DFT results

Crystal & Symmetry & System & Functional & Remark & Result \\
\hline
(La, Al) co-substituted perovskite CaTiO3 (2 La on Ca sites and 2 Al on Ti sites per 8 formula units) & - & one SQS realization, zero-stress geometry, s.g. P1, a ≤ b ≤ c in pseudocubic notation & DFT-LDA & the same calculation in PBEsol on the r2SCAN+rVV10 structure missed its lab check & optical dielectric constant along the a axis 5.66; ε∞ (E ∥ b) 5.66; high-frequency relative permittivity parallel to the c axis 5.78 \\
tetragonal Al2LaPd2 & P4/nmm & r2SCAN-optimized geometry & r2SCAN with spin–orbit coupling + Boltzmann transport with a constant mean free path & the same calculation in r2SCAN missed its lab check; the mean Hall coefficient's sign depends on the scattering that is assumed; so anisotropic that a polycrystal's value can lie far from the mean & 295 K ordinary Hall coeff. (low field, B along a, − for electrons, + for holes) -1.09 ×10⁻¹⁰ m³/C; initial slope dρ_H/dB of the ordinary Hall resistivity at 295 K for B ∥ c (negative if electron-like) 0.816 ×10⁻¹⁰ m³/C; ordinary RH at 295 K (low-field limit, directional average, negative if electron-like) -0.458 ×10⁻¹⁰ m³/C \\
reaction Ru(CH2CHCHCH2)(PhEt)* → Ru(CH2CHCHCH2)* + PhEt* on Ru(0001) precovered with 0.6 PhEt per nm² & - & 1.59 nm² cell, PhEt: ethylbenzene & optB88-vdW//rev-vdW-DF2 & the same calculation in rev-vdW-DF2 missed its lab check on clean surfaces' barriers; the clean surface was searched harder than the layer & change in transition-state energy from the clean surface, with both energies relative to the gas 0.53 eV \\
clean Cu(111) & - & reaction Hf(NMe2)4 → Hf(NMe2)3* + NMe2* (Hf(NMe2)4 = tetrakis(dimethylamido)hafnium) at a full inhibitor layer of acetylacetone (enol) (bound by Hacac → C5H7O2* + ½ H2; 2.7 per nm²), less one molecule per cell,, in-plane cell area 1.48 nm², pressure of the gas 10 Pa & transition-state theory on rev-vdW-DF2//r2SCAN+rVV10 & not checked against measurements; the inhibitors move aside, over an unknown barrier; the product can fall back, so it assumes a further step that takes 1 s; with estimated vibrations & common logarithm of the net per-site reaction rate in s⁻¹ at 150 °C, competition from other reactions ignored -23.2; common logarithm of the net per-site reaction rate in s⁻¹ at 250 °C, competition from other reactions ignored -22.3; common logarithm of the net per-site reaction rate in s⁻¹ at 350 °C, competition from other reactions ignored -21.6 \\
O-deficient, La-doped monoclinic ZrO2 (P21/c), 6.25% of cation sites holding La and 1.56% of O sites empty for charge neutrality & - & lattice-matched to the polar phase's (111) plane under +3% biaxial strain, own minimum-energy orientation, cation disorder from a single Zr30La2O63 SQS & r2SCAN+rVV10 & - & volume per cation 35.05 Å3; (σxx + σyy)/2 with z along the plane normal, tensile positive 1.1 GPa \\
tetragonal polymorph of ZrO2 (P42/nmc) with 3.12% of its cation sites taken by Al and 3.12% by Ta & - & zero stress, one Zr30AlTaO64 special quasirandom structure (SQS) & r2SCAN+rVV10 & this method missed its lab check & mean static dielectric constant at fixed strain 53.9; minimum principal static dielectric constant (clamped, constant strain) 18.6; middle eigenvalue of the static dielectric tensor at fixed strain 67.0; highest principal static k value at fixed strain 76.2 \\
gas-phase reaction Ir(EtCp)(cod) + HF → IrF(cod) + EtCpH & - & cod: 1,5-cyclooctadiene & CCSD(T)//PBE0-D3(BJ) & not checked against measurements & enthalpy of reaction at 298 K 196.8 kJ mol⁻¹ \\
cobalt–mercury neutral-atom pair in isolation & - & pair energy minus the sum of the isolated-atom energies, lowest state found & scalar-relativistic PBE0 & not checked against measurements & interaction energy at a separation of 0.35 Å 7676.8 eV; interaction energy at a separation of 0.4 Å 5219.6 eV; interaction energy at a separation of 0.45 Å 3677.3 eV; interaction energy at a separation of 0.5 Å 2655.4 eV; interaction energy at a separation of 0.6 Å 1417.4 eV; interaction energy at a separation of 0.7 Å 780.4 eV \\
gas-phase reaction RhCl3 + N2H4 → Rh(NH2NH)Cl2 + HCl & - & - & PBE0-D3(BJ)//ωB97X-D3(BJ) & the same calculation in ωB97M-V missed its lab check on transition metals' reaction enthalpies; a ground state's spin is unsure & ΔH_rxn at 298 K -99.4 kJ mol⁻¹ \\
GaP & - & H_{i} center, charge 0, spin 1/2, about C3v symmetry, nucleus: Ga with 4 P at 2.35 to 2.38 Å and 1 H at 2.53 Å, 3.9 Å from the atom with the most spin, mean of 3 alike & PBEsol on HSE06 geometries & this charge is never the stable one & atomic spin population (Voronoi partitioning) 0.029 electrons \\
H-covered GaN(0001) & - & reaction Mg(C5H5)2(g) + H* → MgC5H5* + C5H6(g) (exchange with a surface group; the molecule's C atom bonds to the surface group's H atom, and the rest of the molecule stays on the surface) at a surface Ga atom, H on three top atoms in four, 1.05 nm² cell & HSE06-D3(BJ)//r2SCAN+rVV10 & not checked against measurements; other bonds change too & overall activation energy, largest rise from any state to a later one, with desorption included 1.96 eV \\
clean Mo(110) & - & ordered monolayer of the alkyne C6H10 (R-C≡CH → RCC* + ½ H2, R = butyl), 4.77 × 10¹⁴ molecules/cm², 1 per cell & rev-vdW-DF2 & - & tail gauche bond count 0 per cell; ⟨N_bonds⟩ (molecule–surface) 6 per molecule; average C–Mo bond length (molecule–surface) 2.22 angstrom \\
AlN(0001), with NH2 on three in four of the top Al atoms and NH3 on the rest & - & C atom (in CHF2; bonded to H and 2 F, and to N of the surface) of reacted CF2 (turned into CHF2 (with H from the slab, on N)), coverage 1.00 per nm² & r2SCAN+rVV10 & the slab has an unscreened polarization field; other products may be lower & d(C–H) 1.08 angstrom; shortest C–F bond length 1.41 angstrom; maximum C–F bond length 1.43 angstrom; adsorbate–substrate bond distance d(C–N) 1.36 angstrom; vertical distance above the highest heavy atom of the adsorbate-free surface 1.3 angstrom \\
gas-phase ion-pair dissociation e⁻ + RhCl(PF3)2 → Rh(PF3)2⁺ + Cl⁻ + e⁻ & - & - & ωB97M-V//ωB97X-D3(BJ) & not checked against measurements & thermochemical threshold at 0 K 7.56 eV \\
gaseous SnMe3(NHMe) & - & name: trimethyl(methylamido)tin & PBE0-D3(BJ)//ωB97X-D3(BJ) & not checked against measurements; the ion is at best metastable & EA_adiab -0.51 eV; anion vertical detachment energy 0.81 eV \\
the gas-phase reaction Sn(OtBu)2 → Sn(OtBu) + OtBu & - & - & r2SCAN-D4//PBE0-D3(BJ) & not checked against measurements & bond dissociation energy at 298 K (as an enthalpy) 331.1 kJ mol⁻¹ \\